| Formula | Space group | Functional | Bulk elastic modulus [GPa] |
|---|---|---|---|
| Zn3HgO4 | P-4m2 | vdW-DF2 | 103 |
| Ga5CuSc3 | P-62m | PET-OMat-S (machine-learned potential) | 85 |